Calculated properties

| Crystal | Symmetry | Method | N(E) within ~0.2 eV of E_F [states/eV per atom] |
|---|---|---|---|
| SnNbPb2O6 | P4/mmm, No. 123 | DFT-PBE | 0.299 |